Calculated properties

compound  symmetry  case  method  remark  result
CsCdF3  R3c, #161  same cell size and shape as CsPbF3  PBEsol  doubtful  nearest-neighbor distance averaged over all atoms 2.578 Å
LiInSn2O6  R3, #146  same cell size and shape as LiInTi2O6  PBEsol  -  nearest-neighbor distance averaged over all atoms 1.983 Å; ⟨d_NN⟩ (Sn site, 6-fold coordination) 2.045 Å
W3MoO12  Pmm2  +3% uniaxial strain along [010], other dimensions held  PBEsol  -  nearest-neighbor distance averaged over all atoms 1.833 Å; smallest first-neighbour distance of oxygen 1.717 Å; longest O bond length in the first coordination shell 1.919 Å
CuSnO2  -  sheet, +2% uniaxial strain along a shortest lattice vector, other dimensions held  PBEsol  -  nearest-neighbor distance averaged over all atoms 2.006 Å; vertical height h between the lowest and highest atoms 1.488 Å; smallest first-neighbour distance of oxygen 1.919 Å; longest O bond length in the first coordination shell 1.951 Å
NaInSe2  R-3m, #166  +2.4% [1-100] uniaxial strain, lateral dimensions fixed  PBEsol  -  nearest-neighbor distance averaged over all atoms 2.830 Å; smallest first-neighbour distance of sodium 3.028 Å; longest Na bond length in the first coordination shell 3.050 Å
InHgAsS3  Cc, #9  same cell size and shape as AgHgAsS3  PBE  -  nearest-neighbor distance averaged over all atoms 2.419 Å; ⟨d_NN⟩ (In site, 4-fold coordination) 2.936 Å
ZrTi2S6  -  nanosheet  PBEsol  -  nearest-neighbor distance averaged over all atoms 2.420 Å; vertical height h between the lowest and highest atoms 2.919 Å; lattice parameter a 3.458 Å; unit-cell edge length b 17.94 Å; ⟨d_NN⟩ (Ti site, 6-fold coordination) 2.420 Å
ordered Hf0.5Ti0.5Te2  P-3m1, #164  -1.5% [11-20] uniaxial strain, lateral dimensions fixed  PBE+D3(BJ)  -  nearest-neighbor distance averaged over all atoms 2.802 Å; smallest first-neighbour distance of titanium 2.755 Å; longest Ti bond length in the first coordination shell 2.766 Å
G-phase Zr6Co7Al16  -  +1% [001] uniaxial strain, lateral dimensions fixed  PBEsol  -  nearest-neighbor distance averaged over all atoms 2.522 Å; smallest first-neighbour distance of zirconium 2.813 Å; longest Zr bond length in the first coordination shell 3.329 Å
LuTe  Fm-3m, #225  same cell size and shape as LuSe  PBE  -  nearest-neighbor distance averaged over all atoms 2.815 Å; ⟨d_NN⟩ (Te site, 6-fold coordination) 2.815 Å
CoCrSi2  P21, #4  shear strain of +4.5% between the [001] and [010] directions  PBE  -  nearest-neighbor distance averaged over all atoms 2.307 Å; smallest first-neighbour distance of cobalt 2.249 Å; longest Co bond length in the first coordination shell 2.927 Å
GaP  F-43m, #216  same cell size and shape as InP  PBE  -  nearest-neighbor distance averaged over all atoms 2.581 Å; ⟨d_NN⟩ (Ga site, 4-fold coordination) 2.581 Å
Sr2ZrNbO6  I4/m, #87  +2.4% biaxial strain parallel to (100), zero out-of-plane strain  PBE  -  nearest-neighbor distance averaged over all atoms 2.199 Å; smallest first-neighbour distance of oxygen 2.050 Å; longest O bond length in the first coordination shell 2.159 Å
ordered AlP0.4As0.6  R3m, #160  same cell size and shape as Ga5P2As3  PBEsol  -  nearest-neighbor distance averaged over all atoms 2.398 Å; ⟨d_NN⟩ (Al site, 4-fold coordination) 2.412 Å
WNbS3Se  P3m1, #156  same cell size and shape as WVS3Se  PBE+D3(BJ)  -  nearest-neighbor distance averaged over all atoms 2.440 Å; ⟨d_NN⟩ (Nb site, 6-fold coordination) 2.494 Å
SnSe2  Fd-3m, #227  same cell size and shape as SnS2  LDA  -  nearest-neighbor distance averaged over all atoms 2.655 Å; ⟨d_NN⟩ (Se site, 3-fold coordination) 2.655 Å
Fe2CoPd5  P4/mmm, #123  +1.5% biaxial strain parallel to (100), zero out-of-plane strain  PBEsol  -  nearest-neighbor distance averaged over all atoms 2.658 Å; smallest first-neighbour distance of cobalt 2.675 Å; longest Co bond length in the first coordination shell 2.718 Å
ordered CuGaS1.5Se0.5  C2, #5  same cell size and shape as Cu2In2S3Se  PBEsol  -  nearest-neighbor distance averaged over all atoms 2.387 Å; ⟨d_NN⟩ (Ga site, 4-fold coordination) 2.424 Å
VTiCN  R3m, #160  +2% [1-100] uniaxial strain, lateral dimensions fixed  PBEsol  -  nearest-neighbor distance averaged over all atoms 2.079 Å; smallest first-neighbour distance of titanium 2.107 Å; longest Ti bond length in the first coordination shell 2.140 Å
tetrarooseveltite (BiAsO4)  -  +2% biaxial strain parallel to (001), zero out-of-plane strain  PBE  -  nearest-neighbor distance averaged over all atoms 1.869 Å; smallest first-neighbour distance of bismuth 2.488 Å; longest Bi bond length in the first coordination shell 2.564 Å
ordered AlTe0.5Se0.5  P-6m2, #187  shear strain of +1.5% between the [11-20] and [0001] directions  PBE+D3(BJ)  -  nearest-neighbor distance averaged over all atoms 2.547 Å; smallest first-neighbour distance of selenium 2.503 Å; longest Se bond length in the first coordination shell 2.504 Å
GeBi2I2  R-3m  +2.4% biaxial strain in the (0001) plane, other dimensions held  PBE+D3(BJ)  -  nearest-neighbor distance averaged over all atoms 3.089 Å; smallest first-neighbour distance of iodine 3.283 Å; longest I bond length in the first coordination shell 3.283 Å
Li6CSe  P-6m2, #187  same cell size and shape as Li6CS  r2SCAN  -  nearest-neighbor distance averaged over all atoms 2.134 Å
Ru2HgSi  P4/mmm  +2.4% uniaxial strain along [110], other dimensions held  PBEsol  -  nearest-neighbor distance averaged over all atoms 2.579 Å; smallest first-neighbour distance of silicon 2.472 Å; longest Si bond length in the first coordination shell 2.513 Å